Crystal  Space group  expt.  Method  Thermal expansion along c at 300 K by r2SCAN [10⁻⁶/K]
HfSnO4  Cmmm  -  r²SCAN, quasi-harmonic to first order  4.9
chalcopyrite zinc germanium phosphide  I-42d  linear thermal expansion coefficient 5 10⁻⁶/K (tetragonal, single crystal, along c)  r²SCAN, quasi-harmonic to first order  4.9